DFT results

Task: estimate the r2SCAN result for YZr2N3 in P4/mmm, #123 (spin-orbit: if heavy).
Answer: Allen-Dynes logarithmic average frequency ωln (r2SCAN, any SOC correction included) 26.8 meV, λL (clean limit) 43 nm, coherence length ξ of the defect-free superconductor from r2SCAN, with any correction for spin-orbit interaction 56 nm and λ⟨ω²⟩ (r2SCAN, with any SOC correction) 1030 meV²

Task: estimate the r2SCAN result for NbGe2 in Fddd, #70 (spin-orbit: if heavy).
Answer: Allen-Dynes logarithmic average frequency ωln (r2SCAN, any SOC correction included) 17.2 meV, London magnetic penetration depth of the defect-free crystal (r2SCAN plus any SOC correction) 65 nm, coherence length ξ of the defect-free superconductor from r2SCAN, with any correction for spin-orbit interaction 451 nm, relative spread of the superconducting gap over the Fermi surface (r2SCAN, with any SOC correction) 55 % and λ⟨ω²⟩ (r2SCAN, with any SOC correction) 180 meV²

Task: estimate the r2SCAN result for Tc9Ni in Amm2, #38 (spin-orbit: if heavy).
Answer: Allen-Dynes logarithmic average frequency ωln (r2SCAN, any SOC correction included) 18.0 meV, London magnetic penetration depth of the defect-free crystal (r2SCAN plus any SOC correction) 60 nm, coherence length ξ of the defect-free superconductor from r2SCAN, with any correction for spin-orbit interaction 16 nm, relative spread of the superconducting gap over the Fermi surface (r2SCAN, with any SOC correction) 28 % and λ⟨ω²⟩ (r2SCAN, with any SOC correction) 390 meV²

Task: estimate the r2SCAN result for ScZrNb4Cu3 in P4/nmm, #129 (spin-orbit: if heavy).
Answer: Allen-Dynes logarithmic average frequency ωln (r2SCAN, any SOC correction included) 12.8 meV, London magnetic penetration depth of the defect-free crystal (r2SCAN plus any SOC correction) 63 nm, coherence length ξ of the defect-free superconductor from r2SCAN, with any correction for spin-orbit interaction 17 nm, relative spread of the superconducting gap over the Fermi surface (r2SCAN, with any SOC correction) 82 % and λ⟨ω²⟩ (r2SCAN, with any SOC correction) 315 meV²

Task: estimate the r2SCAN result for Y2Rh3Cu in R-3m, #166 (spin-orbit: if heavy).
Answer: Allen-Dynes logarithmic average frequency ωln (r2SCAN, any SOC correction included) 13.0 meV, London magnetic penetration depth of the defect-free crystal (r2SCAN plus any SOC correction) 57 nm, coherence length ξ of the defect-free superconductor from r2SCAN, with any correction for spin-orbit interaction 1784 nm and λ⟨ω²⟩ (r2SCAN, with any SOC correction) 93 meV²

Q: What does r2SCAN give for Li2MgB2 in R-3m, #166 (spin-orbit: if heavy)?
A: The Allen-Dynes logarithmic average frequency ωln (r2SCAN, any SOC correction included) is 45.1 meV, the London magnetic penetration depth of the defect-free crystal (r2SCAN plus any SOC correction) is 46 nm, the coherence length ξ of the defect-free superconductor from r2SCAN, with any correction for spin-orbit interaction is 475 nm, the relative spread of the superconducting gap over the Fermi surface (r2SCAN, with any SOC correction) is 260 % and the λ⟨ω²⟩ (r2SCAN, with any SOC correction) is 1706 meV².

Task: estimate the r2SCAN result for TiMo2 in P-3m1, #164 (spin-orbit: if heavy).
Answer: Allen-Dynes logarithmic average frequency ωln (r2SCAN, any SOC correction included) 21.9 meV, London magnetic penetration depth of the defect-free crystal (r2SCAN plus any SOC correction) 40 nm, coherence length ξ of the defect-free superconductor from r2SCAN, with any correction for spin-orbit interaction 228 nm, relative spread of the superconducting gap over the Fermi surface (r2SCAN, with any SOC correction) 66 % and λ⟨ω²⟩ (r2SCAN, with any SOC correction) 298 meV²

Task: estimate the r2SCAN result for Sc6Zr2HC6O in Fm-3m, #225 (spin-orbit: if heavy).
Answer: Allen-Dynes logarithmic average frequency ωln (r2SCAN, any SOC correction included) 46.0 meV and λ⟨ω²⟩ (r2SCAN, with any SOC correction) 601 meV²

Task: estimate the r2SCAN result for AlB2-type CaB2 (spin-orbit: if heavy).
Answer: Allen-Dynes logarithmic average frequency ωln (r2SCAN, any SOC correction included) 35.8 meV, London magnetic penetration depth of the defect-free crystal (r2SCAN plus any SOC correction) 63 nm, coherence length ξ of the defect-free superconductor from r2SCAN, with any correction for spin-orbit interaction 10 nm, relative spread of the superconducting gap over the Fermi surface (r2SCAN, with any SOC correction) 247 % and λ⟨ω²⟩ (r2SCAN, with any SOC correction) 1980 meV²

Q: What does r2SCAN give for Ga3S4 in Fd-3m, #227 (spin-orbit: if heavy)?
A: The Allen-Dynes logarithmic average frequency ωln (r2SCAN, any SOC correction included) is 17.7 meV, the London magnetic penetration depth of the defect-free crystal (r2SCAN plus any SOC correction) is 58 nm, the coherence length ξ of the defect-free superconductor from r2SCAN, with any correction for spin-orbit interaction is 400 nm, the relative spread of the superconducting gap over the Fermi surface (r2SCAN, with any SOC correction) is 36 % and the λ⟨ω²⟩ (r2SCAN, with any SOC correction) is 320 meV².

Q: What does r2SCAN give for TiV2C3 in P21/m, #11 (spin-orbit: if heavy)?
A: The Allen-Dynes logarithmic average frequency ωln (r2SCAN, any SOC correction included) is 34.2 meV, the London magnetic penetration depth of the defect-free crystal (r2SCAN plus any SOC correction) is 58 nm, the coherence length ξ of the defect-free superconductor from r2SCAN, with any correction for spin-orbit interaction is 42 nm, the relative spread of the superconducting gap over the Fermi surface (r2SCAN, with any SOC correction) is 52 % and the λ⟨ω²⟩ (r2SCAN, with any SOC correction) is 1296 meV².

Q: What does r2SCAN give for TiV4C4 in C2/m (spin-orbit: if heavy)?
A: The Allen-Dynes logarithmic average frequency ωln (r2SCAN, any SOC correction included) is 36.8 meV and the λ⟨ω²⟩ (r2SCAN, with any SOC correction) is 661 meV².

Task: estimate the r2SCAN result for Ca2Tc6Zn7 in P31m (spin-orbit: if heavy).
Answer: Allen-Dynes logarithmic average frequency ωln (r2SCAN, any SOC correction included) 16.1 meV, London magnetic penetration depth of the defect-free crystal (r2SCAN plus any SOC correction) 66 nm, coherence length ξ of the defect-free superconductor from r2SCAN, with any correction for spin-orbit interaction 1107 nm and λ⟨ω²⟩ (r2SCAN, with any SOC correction) 154 meV²

Q: What does r2SCAN give for Li2CuSi2 in I41/amd, #141 (spin-orbit: if heavy)?
A: The Allen-Dynes logarithmic average frequency ωln (r2SCAN, any SOC correction included) is 27.6 meV and the λ⟨ω²⟩ (r2SCAN, with any SOC correction) is 334 meV².

Task: estimate the r2SCAN result for Ti2Nb2C3N in R-3m, #166 (spin-orbit: if heavy).
Answer: Allen-Dynes logarithmic average frequency ωln (r2SCAN, any SOC correction included) 32.5 meV, London magnetic penetration depth of the defect-free crystal (r2SCAN plus any SOC correction) 44 nm, coherence length ξ of the defect-free superconductor from r2SCAN, with any correction for spin-orbit interaction 59 nm, relative spread of the superconducting gap over the Fermi surface (r2SCAN, with any SOC correction) 32 % and λ⟨ω²⟩ (r2SCAN, with any SOC correction) 1290 meV²

Q: What does r2SCAN give for TiNb6MoC8 in Fm-3m (spin-orbit: if heavy)?
A: The Allen-Dynes logarithmic average frequency ωln (r2SCAN, any SOC correction included) is 25.0 meV, the London magnetic penetration depth of the defect-free crystal (r2SCAN plus any SOC correction) is 55 nm, the coherence length ξ of the defect-free superconductor from r2SCAN, with any correction for spin-orbit interaction is 35 nm, the relative spread of the superconducting gap over the Fermi surface (r2SCAN, with any SOC correction) is 36 % and the λ⟨ω²⟩ (r2SCAN, with any SOC correction) is 1216 meV².

Q: What does r2SCAN give for ZrTi2O in Cmmm, #65 (spin-orbit: if heavy)?
A: The Allen-Dynes logarithmic average frequency ωln (r2SCAN, any SOC correction included) is 25.9 meV and the λ⟨ω²⟩ (r2SCAN, with any SOC correction) is 286 meV².

Q: What does r2SCAN give for BaCuGe in P63/mmc (spin-orbit: if heavy)?
A: The Allen-Dynes logarithmic average frequency ωln (r2SCAN, any SOC correction included) is 11.2 meV, the London magnetic penetration depth of the defect-free crystal (r2SCAN plus any SOC correction) is 54 nm, the coherence length ξ of the defect-free superconductor from r2SCAN, with any correction for spin-orbit interaction is 1033 nm, the λ⟨ω²⟩ (r2SCAN, with any SOC correction) is 81 meV² and the pair-breaking current density in the absence of defects is 3 MA/cm².

Task: estimate the r2SCAN result for Tc7N in R-3 (spin-orbit: if heavy).
Answer: Allen-Dynes logarithmic average frequency ωln (r2SCAN, any SOC correction included) 19.1 meV, London magnetic penetration depth of the defect-free crystal (r2SCAN plus any SOC correction) 57 nm, coherence length ξ of the defect-free superconductor from r2SCAN, with any correction for spin-orbit interaction 20 nm, relative spread of the superconducting gap over the Fermi surface (r2SCAN, with any SOC correction) 19 % and λ⟨ω²⟩ (r2SCAN, with any SOC correction) 490 meV²

Q: What does r2SCAN give for NiBe2 in Fd-3m, #227 (spin-orbit: if heavy)?
A: The Allen-Dynes logarithmic average frequency ωln (r2SCAN, any SOC correction included) is 34.7 meV, the London magnetic penetration depth of the defect-free crystal (r2SCAN plus any SOC correction) is 38 nm, the coherence length ξ of the defect-free superconductor from r2SCAN, with any correction for spin-orbit interaction is 569 nm and the λ⟨ω²⟩ (r2SCAN, with any SOC correction) is 948 meV².

Task: estimate the r2SCAN result for YMg5Zr4 in Cmmm, #65 (spin-orbit: if heavy).
Answer: Allen-Dynes logarithmic average frequency ωln (r2SCAN, any SOC correction included) 12.4 meV, London magnetic penetration depth of the defect-free crystal (r2SCAN plus any SOC correction) 77 nm, coherence length ξ of the defect-free superconductor from r2SCAN, with any correction for spin-orbit interaction 167 nm, relative spread of the superconducting gap over the Fermi surface (r2SCAN, with any SOC correction) 59 % and λ⟨ω²⟩ (r2SCAN, with any SOC correction) 151 meV²

Q: What does r2SCAN give for Ti6Ru6AsP5 in P-62m, #189 (spin-orbit: if heavy)?
A: The Allen-Dynes logarithmic average frequency ωln (r2SCAN, any SOC correction included) is 15.9 meV, the London magnetic penetration depth of the defect-free crystal (r2SCAN plus any SOC correction) is 151 nm, the coherence length ξ of the defect-free superconductor from r2SCAN, with any correction for spin-orbit interaction is 2 nm, the relative spread of the superconducting gap over the Fermi surface (r2SCAN, with any SOC correction) is 23 % and the λ⟨ω²⟩ (r2SCAN, with any SOC correction) is 851 meV².

Q: What does r2SCAN give for Ru5Si3 in Pbam, #55 (spin-orbit: if heavy)?
A: The Allen-Dynes logarithmic average frequency ωln (r2SCAN, any SOC correction included) is 16.1 meV, the London magnetic penetration depth of the defect-free crystal (r2SCAN plus any SOC correction) is 84 nm, the coherence length ξ of the defect-free superconductor from r2SCAN, with any correction for spin-orbit interaction is 43 nm, the relative spread of the superconducting gap over the Fermi surface (r2SCAN, with any SOC correction) is 36 % and the λ⟨ω²⟩ (r2SCAN, with any SOC correction) is 322 meV².

Q: What does r2SCAN give for ScZrMo2C4 in P-3m1, #164 (spin-orbit: if heavy)?
A: The Allen-Dynes logarithmic average frequency ωln (r2SCAN, any SOC correction included) is 34.6 meV, the London magnetic penetration depth of the defect-free crystal (r2SCAN plus any SOC correction) is 82 nm, the coherence length ξ of the defect-free superconductor from r2SCAN, with any correction for spin-orbit interaction is 16 nm, the relative spread of the superconducting gap over the Fermi surface (r2SCAN, with any SOC correction) is 15 % and the λ⟨ω²⟩ (r2SCAN, with any SOC correction) is 1757 meV².

Task: estimate the r2SCAN result for AgGaAl in P3m1 (spin-orbit: if heavy).
Answer: Allen-Dynes logarithmic average frequency ωln (r2SCAN, any SOC correction included) 13.3 meV, London magnetic penetration depth of the defect-free crystal (r2SCAN plus any SOC correction) 31 nm, coherence length ξ of the defect-free superconductor from r2SCAN, with any correction for spin-orbit interaction 1165 nm, relative spread of the superconducting gap over the Fermi surface (r2SCAN, with any SOC correction) 66 % and λ⟨ω²⟩ (r2SCAN, with any SOC correction) 156 meV²